Calculated properties

TeSe₂ (C2, monoclinic)
functional: r2SCAN+rVV10
ΔHf: -0.01 eV atom⁻¹

Pd₂CuZn₃Al₃ (P6̄2m, hexagonal)
functional: DFT-r2SCAN
ΔHf: -0.40 eV atom⁻¹

La₂MgGa₂ (P4/mbm, tetragonal)
functional: DFT-r2SCAN
ΔHf: -0.55 eV atom⁻¹

ordered SrAgAs₀.₅P₀.₅ (P6̄m2, hexagonal)
functional: DFT-r2SCAN
ΔHf: -0.90 eV atom⁻¹

VMnCoGe (F4̄3m, cubic)
functional: DFT-r2SCAN
ΔHf: -0.17 eV atom⁻¹

Rb4LiCe3S8 (R-3m)
functional: r2SCAN+rVV10
ΔHf: -1.87 eV atom⁻¹

AlSb₂Se₂Cl₄ (P1̄, triclinic)
functional: r2SCAN+rVV10
ΔHf: -1.10 eV atom⁻¹

TaRuS₄ (Amm2, orthorhombic)
functional: r2SCAN+rVV10
ΔHf: -0.88 eV atom⁻¹